| crystal | space group | system | functional | result |
|---|---|---|---|---|
| rock salt TiN | Fm-3m | platinum at the titanium position, substitution level 1/27 | r2SCAN+SOC | density of states N(E) averaged over approximately EF ± 0.4 eV 0.451 states/eV per atom |
| φ-AgIn2 | I4/mcm | mercury at the indium position, substitution level 1/16 | GGA-PBEsol | density of states N(E) averaged over approximately EF ± 0.4 eV 0.365 states/eV per atom |
| Nb2Co12P7 | P-6 | neutral cobalt-on-phosphorus antisite defect (next to 9 Co), cell size N_atoms = 42 | GGA-PBEsol | density of states N(E) averaged over approximately EF ± 0.4 eV 0.859 states/eV per atom; spin polarization near the Fermi level -19.05 %; total spin magnetic moment of the cell 13.86 μ_B; max. atomic spin moment ms 1.891 μ_B |
| SrYZn2Ga2 | P-3m1 | - | r²SCAN | density of states N(E) averaged over approximately EF ± 0.4 eV 0.344 states/eV per atom |